Simulation summary

SrCaO2 (space group P-6m2), +1% uniaxial strain along [1-100] by DFT-PBE (remark: doubtful) -> electron effective mass 0.76 electron masses